Computed values

DFT-r2SCAN run on θ-tantalum(III) nitride (P-6m2, No. 187), isolated Rh solute atom (remark: it replaces Ta; with a chemical potential of -1.59 eV for the replaced atom) finished: E_sol relative to the pure solute element = 2.51 eV
DFT-r2SCAN run on permingeatite (Cu3SbSe4), isolated Au solute atom (remark: it replaces Sb; with a chemical potential of -0.5 eV for the replaced atom) finished: E_sol relative to the pure solute element = 0.30 eV
DFT-r2SCAN run on MnGaGe (P4/nmm), dilute Sb solute (remark: it replaces Ge; with a chemical potential of 0.0 eV for the replaced atom) finished: E_sol relative to the pure solute element = 0.25 eV
DFT-r2SCAN run on cubic chromium monosilicide (P213, No. 198), isolated Ni solute atom (remark: it replaces Cr; with a chemical potential of -0.15 eV for the replaced atom) finished: E_sol relative to the pure solute element = -0.51 eV
DFT-r2SCAN run on D019 Co3Pt, isolated Mn solute atom (remark: it replaces Co; with a chemical potential of -0.1 eV for the replaced atom) finished: E_sol relative to the pure solute element = -0.17 eV
DFT-r2SCAN run on hcp hafnium metal (P63/mmc, No. 194), isolated Cu solute atom (remark: it replaces Hf) finished: E_sol relative to the pure solute element = 0.70 eV, enthalpy of solution at saturation = 1.16 eV, change in volume on solute incorporation = -10.7 Å³ per solute atom
DFT-r2SCAN run on B2 cobalt monoaluminide (Pm-3m, No. 221), isolated V solute atom (remark: it replaces Al; with a chemical potential of -1.07 eV for the replaced atom) finished: E_sol relative to the pure solute element = -0.34 eV
DFT-r2SCAN run on tetragonal SrRh2Ge2 (I4/mmm, No. 139), isolated Ba solute atom (remark: it replaces Sr; with a chemical potential of -2.02 eV for the replaced atom) finished: E_sol relative to the pure solute element = -1.64 eV
DFT-r2SCAN run on hexagonal dipalladium silicide (P-62m, No. 189), isolated Zn solute atom (remark: it replaces Si; with a chemical potential of -1.28 eV for the replaced atom) finished: E_sol relative to the pure solute element = -0.83 eV
DFT-r2SCAN run on orthorhombic Pt3Si, isolated Fe solute atom (remark: it replaces Si; with a chemical potential of -2.41 eV for the replaced atom) finished: E_sol relative to the pure solute element = -0.81 eV
r2SCAN+rVV10 run on delta-Sb2Te, isolated Ga solute atom (remark: it replaces Sb; with a chemical potential of 0.0 eV for the replaced atom) finished: E_sol relative to the pure solute element = -0.28 eV
DFT-r2SCAN run on hexagonal Mg5Pd2 (P63/mmc, No. 194), isolated Ge solute atom (remark: it replaces Pd; with a chemical potential of -1.46 eV for the replaced atom) finished: E_sol relative to the pure solute element = -0.83 eV
DFT-r2SCAN run on AlB2 (P6/mmm), dilute O solute on B's site (remark: with a chemical potential of -0.09 eV for the replaced atom) finished: E_sol relative to the pure solute element = 0.31 eV
r2SCAN+rVV10 run on tetragonal Hf3Te2 (I4/mmm, No. 139), isolated Al solute atom (remark: it replaces Hf; with a chemical potential of -0.29 eV for the replaced atom) finished: E_sol relative to the pure solute element = 0.69 eV
DFT-r2SCAN run on orthorhombic ZrPtSi (Pnma, No. 62), isolated Ga solute atom (remark: it replaces Si; with a chemical potential of -1.29 eV for the replaced atom) finished: E_sol relative to the pure solute element = -0.64 eV
DFT-r2SCAN run on tetragonal ZrCuSiP (P4/nmm, No. 129), isolated Bi solute atom (remark: it replaces Si; with a chemical potential of 0.0 eV for the replaced atom) finished: E_sol relative to the pure solute element = 2.18 eV